DFT results

Calculations on the Σ3 (111)[1-10] symmetric tilt grain boundary in fcc Ir (pulled along its normal at 0 K with the lateral lattice held, 12-site bicrystal 2.7 Å across at its narrowest with boundaries 13 Å apart) with GGA-PBEsol (remark: not checked against measurements) yield a change in the ideal tensile strength from the perfect crystal's (that being pulled the same way in its smallest cell) of -10.4 %.
Calculations on the Σ3 (111)[1-10] symmetric tilt grain boundary in fcc Rh (pulled along its normal at 0 K with the lateral lattice held, 12-site bicrystal 2.7 Å across at its narrowest with boundaries 13 Å apart) with RPBE (remark: not checked against measurements; too small to tell from the scatter between runs) yield a change in the ideal tensile strength from the perfect crystal's (that being pulled the same way in its smallest cell) of -5.9 %.
With GGA-PBEsol, we obtain for the Σ3 (111)[1-10] symmetric tilt grain boundary in fcc Cu (pulled along its normal at 0 K with the lateral lattice held, 12-site bicrystal 2.5 Å across at its narrowest with boundaries 12 Å apart) (remark: not checked against measurements; too small to tell from the scatter between runs) a change in the ideal tensile strength from the perfect crystal's (that being pulled the same way in its smallest cell) of 0.2 %.